Simulation summary

1. HZO (space group No. 7), Al–H complex (Al(Zr)–H(i)), -2 charge state, polar o-phase, Hf and Zr ordered on alternate (001) planes: DFT-r2SCAN (remark: such values missed their lab check, which had only other elements) initial-state Zr 3d core-level shift ΔEB with respect to the perfect crystal for the atom at 2.5 Å from the defect centre -0.11 eV, initial-state Zr 3d core-level shift ΔEB with respect to the perfect crystal for the atom at 2.8 Å from the defect centre -0.43 eV, initial-state Zr 3d core-level shift ΔEB with respect to the perfect crystal for the atom at 3.8 Å from the defect centre -0.16 eV, initial-state Zr 3d core-level shift ΔEB with respect to the perfect crystal for the atom at 6.2 Å from the defect centre -0.42 eV